Simulation summary

Compound	Space group	Theory	Remark	Magnetic moment [μ_B/atom]
RbSr5Cr8P8	Amm2	r2SCAN+rVV10	-	0.00
Cr46Rh7Al6	I4/mmm	DFT-r2SCAN	the magnetic order is undecided	0.09
LiSbTe2	R-3m	r2SCANh	-	0.00
Pd3Pt5Au4	P4/mmm	DFT-r2SCAN	the magnetic order is undecided	0.16
Zn8Co15ScS32	R-3m	DFT-r2SCAN	-	0.00
Y3Pa3Ge2Si9	Imm2	DFT-r2SCAN	-	0.00
LiCd2In5As4Te4	P-421m	DFT-r2SCAN	-	0.00
Na5WSbS8	I-4	DFT-r2SCAN	-	0.00
Lu2TeS2	R-3m	rev-vdW-DF2	-	0.00
zinc-blende BePo	F-43m	r2SCAN+rVV10	-	0.00
anti-Ruddlesden-Popper Sr4P2O	I4/mmm	r2SCAN+rVV10	-	0.00
Li3BiMg2O6	C2/m	r2SCAN+rVV10	-	0.00